Calculated properties

Crystal	Space group	Case	Method	Remark	Result
nickel monosilicide	Pnma	structure type: MnP, cell edges: b < a < c, loading: [010] compression, stress state: uniaxial	r2SCAN	-	length of the most stretched Ni–Ni bond at 0% compressive strain 2.644 angstrom; length of the most stretched Ni–Ni bond at 0.8% compressive strain 2.653 angstrom; length of the most stretched Ni–Ni bond at 2% compressive strain 2.666 angstrom; length of the most stretched Ni–Ni bond at 3% compressive strain 2.679 angstrom; length of the most stretched Ni–Ni bond at 4% compressive strain 2.692 angstrom; length of the most stretched Ni–Ni bond at 4.5% compressive strain 2.701 angstrom
nickel monoaluminide	Pm-3m	uniaxial tension along [100] superimposed on a constant hydrostatic pressure of 8 GPa, other stress components relaxed, stress and strain relative to the hydrostatic state	r2SCAN	past the first instability in r2SCAN	interatomic distance for the most elongated Ni–Ni neighbor pair under 70% tensile strain 4.797 angstrom